dissociation of adsorbed CH3CCC(CH3)O into adsorbed CH3CCCCH3 and O on the Al/Rh-terminated RhAl(110) surface; harmonic transition-state theory on r²SCAN+rVV10//rev-vdW-DF2 (remark: the same calculation in rev-vdW-DF2 missed its lab check on barriers); log10 of the forward rate constant in s⁻¹ (200 °C): 1.9; log10 of the forward rate constant in s⁻¹ (300 °C): 3.8; log10 of the forward rate constant in s⁻¹ (400 °C): 5.1; log10 of the backward rate constant in s⁻¹ (300 °C, per site at unit coverages): 4.5; log10 of the reaction probability per collision from the gas (300 °C): 0.0
Ta(CH3O)5* + H* -> Ta(CH3O)4* + CH3OH* step on the Si-terminated TaSi2(10-12) slab; harmonic transition-state theory on rev-vdW-DF2 (remark: this method missed its lab check on barriers; the saddle is only one stage's, and another may be higher; DFT didn't follow the whole path); log10 of the forward rate constant in s⁻¹ (200 °C, per site at unit coverages): -4.1; log10 of the forward rate constant in s⁻¹ (300 °C, per site at unit coverages): -1.2; log10 of the forward rate constant in s⁻¹ (400 °C, per site at unit coverages): 0.9; log10 of the backward rate constant in s⁻¹ (300 °C, per site at unit coverages): 0.2
the reaction Pt(CH3)3(Cp)* → Pt(CH2)(CH3)2(Cp)* + H* on Si-terminated PtSi(011) (axes b < a < c); harmonic transition-state theory on optB88-vdW//rev-vdW-DF2 (remark: the same calculation in rev-vdW-DF2 missed its lab check on barriers); log10 of the forward rate constant in s⁻¹ (200 °C): 0.5; log10 of the forward rate constant in s⁻¹ (300 °C): 2.5; log10 of the forward rate constant in s⁻¹ (400 °C): 3.9; log10 of the backward rate constant in s⁻¹ (300 °C, per site at unit coverages): -16.0; log10 of the reaction probability per collision from the gas (300 °C): -7.9
Ru(10-11): cyclo[CCH(O)CHCHCHCH]* → cyclo[CCCH(O)CHCHCH]* + H*; harmonic transition-state theory on RPBE//rev-vdW-DF2; log10 of the forward rate constant in s⁻¹ (200 °C): 8.6; log10 of the forward rate constant in s⁻¹ (300 °C): 9.4; log10 of the forward rate constant in s⁻¹ (400 °C): 10.0; log10 of the backward rate constant in s⁻¹ (300 °C, per site at unit coverages): 8.4
dissociation of adsorbed MoOI into adsorbed MoO and I on Mo(111); harmonic transition-state theory on RPBE//rev-vdW-DF2; log10 of the forward rate constant in s⁻¹ (200 °C): 4.5; log10 of the forward rate constant in s⁻¹ (300 °C): 5.9; log10 of the forward rate constant in s⁻¹ (400 °C): 6.8; log10 of the backward rate constant in s⁻¹ (300 °C, per site at unit coverages): 4.9
reaction Ir(C2H4)2(Cp)* → Ir(C2H4)2* + (Cp)* on Ir(111); harmonic transition-state theory on RPBE//rev-vdW-DF2 (remark: the path may rise further; only an estimate, as no saddle converged; the reactant is unbound in this method, so this means little); log10 of the forward rate constant in s⁻¹ (200 °C): 6.1; log10 of the forward rate constant in s⁻¹ (300 °C): 7.5; log10 of the forward rate constant in s⁻¹ (400 °C): 8.4
dissociation of adsorbed CHNH into adsorbed CNH and H on Co(0001); harmonic transition-state theory on rev-vdW-DF2 (remark: this method missed its lab check on barriers); log10 of the forward rate constant in s⁻¹ (200 °C): 6.3; log10 of the forward rate constant in s⁻¹ (300 °C): 7.6; log10 of the forward rate constant in s⁻¹ (400 °C): 8.5; log10 of the backward rate constant in s⁻¹ (300 °C, per site at unit coverages): 6.1
Al(CH3)2Cl2* → Al(CH3)Cl2* + CH3* on Al/Co-terminated CoAl(110); harmonic transition-state theory on r²SCAN+rVV10//rev-vdW-DF2 (remark: the same calculation in rev-vdW-DF2 missed its lab check on barriers; a bond is so stretched that an adsorbate may be little more than its pieces; a pose with a barely broken bond is lower; the barrier may be too low, as DFT didn't follow the whole path; no saddle, as the path falls straight to the products; the slab's lower magnetic state isn't used); log10 of the forward rate constant in s⁻¹ (200 °C): 11.1; log10 of the forward rate constant in s⁻¹ (300 °C): 11.1; log10 of the forward rate constant in s⁻¹ (400 °C): 11.1
reaction Co(CO)2* → Co(CO)* + CO* on Co/Si-terminated CoSi(100) precovered with 8.5 SiCl per nm², lateral cell area: 1.17 nm²; harmonic transition-state theory on r²SCAN+rVV10//rev-vdW-DF2 (remark: the same calculation in rev-vdW-DF2 missed its lab check on clean surfaces' barriers; the layer rearranges into a higher form than its reference, and a lower one may exist; the search may have missed a lower arrangement of the layer; only an estimate, as no saddle converged; the slab's lower magnetic state isn't used); log10 of the forward rate constant in s⁻¹ (200 °C): 7.2; log10 of the forward rate constant in s⁻¹ (300 °C): 8.2; log10 of the forward rate constant in s⁻¹ (400 °C): 8.9; log10 of the backward rate constant in s⁻¹ (300 °C, per site at unit coverages): -2.1
*Al(CH3)3Cl + *Ir(CO)3 → *Ir(CH3)(CO)3 + *Al(CH3)2Cl on the mixed Al/Ir-terminated IrAl(110) surface; harmonic transition-state theory on rev-vdW-DF2 (remark: this method missed its lab check on barriers; only an estimate, as no saddle converged); log10 of the forward rate constant in s⁻¹ (200 °C, per site at unit coverages): 1.3; log10 of the forward rate constant in s⁻¹ (300 °C, per site at unit coverages): 3.0; log10 of the forward rate constant in s⁻¹ (400 °C, per site at unit coverages): 4.2; log10 of the backward rate constant in s⁻¹ (300 °C, per site at unit coverages): -4.0
Al(CH3)2Br dissociation into Al(CH3)Br and CH3 on the Al-terminated (110) surface of γ-TiAl; harmonic transition-state theory on rev-vdW-DF2 (remark: this method missed its lab check on barriers; the saddle has no imaginary mode on a rigid slab); log10 of the forward rate constant in s⁻¹ (200 °C): 12.4; log10 of the forward rate constant in s⁻¹ (300 °C): 12.4; log10 of the forward rate constant in s⁻¹ (400 °C): 12.4; log10 of the backward rate constant in s⁻¹ (300 °C, per site at unit coverages): 11.2; log10 of the reaction probability per collision from the gas (300 °C): 0.0
CF3C(O)2CHC(CF3)O* → CHC(CF3)O* + CF3C(O)O* on Rh(211); harmonic transition-state theory on RPBE//rev-vdW-DF2; log10 of the forward rate constant in s⁻¹ (200 °C): 13.0; log10 of the forward rate constant in s⁻¹ (300 °C): 13.1; log10 of the forward rate constant in s⁻¹ (400 °C): 13.1; log10 of the backward rate constant in s⁻¹ (300 °C, per site at unit coverages): -7.5